Simulation summary

DFT-HSE06 predicts that the point defect P_S (site 3 of 3) in Cd5S3Te2 [Cm, no. 8] (sublattice concentration 1/9) (remark: doubtful: it includes the strain energy of another functional's geometry) has a substitution energy of 2.51 eV.